DFT results

Crystal & Space group & Method & Result \\
\hline
cubic cesium lanthanum fluoride (CsLa$_3$F$_{10}$) & No. 225 & r2SCAN shifted to the HSE06 gap & long-wavelength refractive index 1.54; electronic dielectric constant 2.38; n(589 nm) 1.55; Abbe's number 90; E$_{onset}$ (direct absorption, α = 1/μm) 9.11 eV; theoretical energy difference ΔE (absorption onset minus band gap) 0.22 eV \\
rhombohedral sodium indium tin sulfide (Na$_3$In$_3$SnS$_8$) & No. 166 & r2SCAN shifted to the HSE06 gap & long-wavelength refractive index 2.34; electronic dielectric constant 5.46; n(589 nm) 2.45; Δn (long-wavelength limit) 0.125; Δn(589 nm) 0.154; E$_{onset}$ (direct absorption, α = 1/μm) 3.22 eV \\